First-principles data

Bi2In2S5O (P1) was studied in GGA-PBEsol, where its lowest optical phonon at the zone centre (negative if imaginary) equals 43.99 cm⁻¹, its mean electronic relative permittivity equals 10.56 and its long-wavelength refractive index (mean over directions) equals 3.250.